compound & symmetry & case & functional & remark & result & expt. \\
\hline
Mg2SnSiO6 & R3 & - & SevenNet-0 (machine-learned potential) & without LO-TO splitting & highest Γ-point phonon frequency 675 1/cm & - \\
AgAlSSe & R3m & - & revPBE+D3(BJ) & - & min. optical phonon freq. at Γ (imag. as negative) 32.98 1/cm & - \\
LiNiGe$_{2}$O$_{6}$ & C222 & - & PBE+U & - & atomic volume 15.6 Å³/atom & - \\
LiF & Fm-3m & - & MACE-MPA-0+D3(BJ) (machine-learned potential) & - & Voigt–Reuss–Hill shear modulus 56.58 GPa; isotropic Young's modulus in the Voigt–Reuss–Hill (VRH) scheme 134.8 GPa; elastic constant C$_{11}$ 136.5 GPa; elastic constant C$_{12}$ 41.06 GPa; elastic constant C$_{44}$ 63.41 GPa; Poisson's ratio (Voigt–Reuss–Hill average) 0.192 & shear modulus = 49 GPa, Young's modulus = 91 GPa, C11 = 113 GPa (single crystal), C12 = 47.7 GPa (single crystal, 298 K, adiabatic), C44 = 63 GPa (rock-salt, single crystal, 293 K), Poisson's ratio = 0.225 \\
Pd$_{2}$Si & Fm-3m & - & BLYP & - & bulk modulus 116 GPa & - \\
RbPbF3 & Pm-3m & at 2 GPa & PBE & doubtful & min. optical phonon freq. at Γ (imag. as negative) 59.29 1/cm & - \\
SnSiGe2 & P3m1 & +3% uniaxial strain along [1-100] & MACE-MPA-0 (machine-learned potential) & - & atomic volume 25.6 Å³/atom & - \\
PtNi$_{3}$Ge$_{2}$Si$_{2}$ & Pm & under biaxial strain of +1.5% in the (001) plane & SevenNet-0 (machine-learned potential) & - & atomic volume 13.8 Å³/atom & - \\